Simulation summary

Q: What does r2SCAN+rVV10 give for an m-Hf₀.₅Zr₀.₅O₂ (1̄11) slab in vacuum (P21/c, 6 cation layers) (planes alternating Hf and Zr, unpassivated, 2 Sc substituting Hf plus 1 O vacancy per 44 Å² surface cell, dopants mid-film) (remark: not checked against measurements)?
A: The solution energy (taking up bixbyite Sc2O3 and giving off monoclinic HfO2) is 0.794 eV per Sc and the magnitude of the change on doping in the vacuum-level step is 0.17 eV.